When BaLa5Sn3 in P63/mcm is calculated with r²SCAN, the V_zz at the Ba nucleus is 12.3 ×10²¹ V/m², the asymmetry parameter of the electric field gradient at Ba is 0.00, the absolute value of the nuclear quadrupole coupling constant of barium is 70.0 MHz, the highest ν_NQR(Ba) is 35.0 MHz, the V_zz at the Sn nucleus is -3.57 ×10²¹ V/m² and the asymmetry parameter of the electric field gradient at Sn is 0.91.